Crystal  Space group  Case  Theory  Remark  Result
wurtzite GaN doped with 33.3% Gd on the cation sites  -  stress-free, one quasi-random Ga32Gd16N48 cell, lowest unconstrained path found for polarization reversal in 48 formula units  HSE06 on r2SCAN+rVV10 geometries  not checked against measurements  polarization switching barrier 39.2 meV per formula unit
a-WO₃ surface (4.1 OH nm⁻²) representing the native oxide of tungsten  -  MoO2Cl2 adsorbed on a full inhibitor layer of bis(dimethylamino)dimethylsilane (bound by SiMe2(NMe2)2 + 2 H* → SiC4H13N* + C2H7N; 2.0 per nm²), 1.46 nm² cell  rev-vdW-DF2//r2SCAN+rVV10  not checked against measurements; one patch of a glass that a learned potential made; other bonds change too  adsorption energy for molecular (undissociated) adsorption, negative if favourable -0.72 eV
(0001)-oriented α-Al₂O₃ with its surface hydroxylated to 15.3 bridging OH per nm²  -  surface O atom (bonded to 2 Al, and to N of the adsorbate; accepting an H bond from O; 0.1 Å below the adsorbate-free surface's top heavy atom) beside reacted NH (turned into NH2 (with H from the slab, on O)), coverage 0.73 per nm²  r2SCAN+rVV10  other products may be lower  O-Al bond length (min) 1.83 Å; distance from O to its farthest bonded Al neighbor 1.94 Å; surface–adsorbate O–N bond length 1.43 Å; accepted H-bond length (H···acceptor, O donor) 2.12 Å
hexagonal La2O3  P-3m1  Ge on La's site, charge -1, atom: O with 1 Ge at 1.91 Å and 3 La at 2.48 to 2.62 Å, 1.9 Å from the defect  HSE06 ΔSCF on r2SCAN geometries  such values missed their lab check  oxygen 1s core-electron binding energy minus its value at the same site in the defect-free lattice 0.36 eV; O 1s XPS chemical shift vs. the mean of all oxygen sites in the defect-free crystal 0.49 eV